Task: estimate the r²SCAN+rVV10 result for the (10-1) surface of Sr2ZnBiP (P21/m) (ending in Bi over Sr, from the bulk band edges).
Answer: electron affinity 2.84 eV

Q: What does DFT (r2SCAN) give for a neutral oxygen-site vacancy in orthorhombic PdSr₂O₃ (Immm) (Wyckoff position 2d at (0.5, 0, 0.5), in the O-rich limit)?
A: The unrelaxed formation energy is 3.75 eV and the change of net moment is 0.0 μB.

Task: estimate the DFT (r2SCAN) result for a neutral O vacancy in CuNbO3 (C2/m) (site 4i at 0.32 0 0.98, O-rich).
Answer: formation energy 4.86 eV

Task: estimate the hybrid DFT (HSE06) result for the complex formed by aluminum substituting for zinc and tin substituting for gallium in monoclinic ZnGaInO₄ (P2/m) (compositionally ordered alloy) (remark: at or just beyond a band edge in HSE06).
Answer: transition level above valence band (+2/0) 3.22 eV and transition level below conduction band (+2/0) -0.23 eV

Q: What does DFT (r2SCAN) give for a neutral O vacancy in MgO (Fm-3m) (O-rich)?
A: The unrelaxed formation energy is 7.41 eV and the change of net moment is 0.0 μB.

Q: What does r²SCAN+rVV10 with HSE06 band edges give for a hydrogen interstitial defect in hexagonal MoW₂Se₂S₄ (P6̄m2) (at the defect's most favorable μ limit)?
A: The formation energy with Fermi level at valence band top (charge +1) is 0.72 eV, the formation energy with Fermi level at valence band top (charge 0) is 2.13 eV and the formation energy with Fermi level at valence band top (charge -1) is 3.63 eV.

Q: What does DFT (r2SCAN) give for a (100)-oriented orthorhombic Hf₃P₂ surface (Pnma) (outermost layer Hf, subsurface P)?
A: The work function is 3.97 eV.

Q: What does hybrid DFT (HSE06) give for a (100)-oriented cubic PtErSb surface (F4̄3m) (outermost layer a half layer of Pt, subsurface ErSb, from the bulk band edges) (remark: 4f levels left out)?
A: The electron affinity is 3.26 eV.

Q: What does DFT (r2SCAN) give for orthorhombic Au₃Ba₂ (Cmcm)?
A: The volume is 30.9 Å³ per atom.

Q: What does r²SCAN+rVV10 with HSE06 band edges give for rhombohedral P₂TeS₆ (R3)?
A: The p type limit above valence band is 0.22 eV.

Task: estimate the hybrid DFT (HSE06) result for the (0001) surface of ZnCrF6 (R-3) (ending in half a plane of Zn over 3 F, from the bulk band edges).
Answer: ionization potential 11.03 eV

Q: What does DFT (r2SCAN) give for diffusion of interstitial nickel in wurtzite AlN (q=0) (remark: this method missed its lab check)?
A: The migration barrier (within the (0 0 1) plane) is 0.94 eV.

Task: estimate the hybrid DFT (HSE06) result for a (001)-oriented tetragonal MoSrO₄ surface (outermost layer 2 O, subsurface SrMo, from the bulk band edges).
Answer: electron affinity 3.02 eV

Q: What does PBE0 give for the complex formed by a nitrogen-site vacancy and a hydrogen interstitial defect in h-BN (P6₃/mmc)?
A: The binding energy (positive if they attract) (v_N(+1) + H_i(+1) → v_N–H_i(+2)) is -0.05 eV, the binding energy (positive if they attract) (v_N(+1) + H_i(-1) → v_N–H_i(0)) is 3.35 eV and the binding energy (positive if they attract) (v_N(0) + H_i(-1) → v_N–H_i(-1)) is 1.77 eV.

Task: estimate the DFT (r2SCAN) result for diffusion of interstitial bromine in zinc-blende ZnSe (q=+1) (remark: this method missed its lab check).
Answer: migration barrier (in all three dimensions) 0.66 eV

Q: What does DFT (r2SCAN) give for a (011̄2)-oriented rhombohedral ZnGeF₆ surface (R3̄) (outermost layer F, subsurface 2 F, from the bulk band edges)?
A: The electron affinity is 5.18 eV.